Compound, Method, Remark, "Defect segregation energy, E_seg, from the TaN bulk to the boundary (negative for attraction) [eV]"
diffusion of the F interstitial or interstitialcy along the (11-21) twin boundary in WC-type TaN, r²SCAN, not checked against measurements, -1.11